DFT results

4H-silicon carbide (space group #186), F-for-C substitution complexed with a Ge-for-Si substitution (F_C–Ge_Si), 4H polytype, charge 0, spin 1/2, on the hexagonal site of Si and the quasi-cubic site of C, about C1 symmetry, nucleus: C with 4 Si at 1.87 to 1.90 Å, 4.41 Å from the atom with the most spin by PBEsol on HSE06 geometries => carbon-13 contact hyperfine coupling 33.4 MHz, anisotropic ¹³C HFC A_aniso (A∥ = A_iso + 2A_aniso) 1.38 MHz, N↑ − N↓ in the atom's Voronoi cell 0.018 electrons
C (space group Fd-3m), Be on C's site next to a vacancy of C, charge -2, spin 1, about C3v symmetry, nucleus: C with 4 C at 1.52 to 1.56 Å, 1.52 Å from the atom with the most spin, mean of 3 alike by PBEsol on HSE06 geometries => carbon-13 contact hyperfine coupling -6.40 MHz, anisotropic ¹³C HFC A_aniso (A∥ = A_iso + 2A_aniso) 0.60 MHz, N↑ − N↓ in the atom's Voronoi cell 0.000 electrons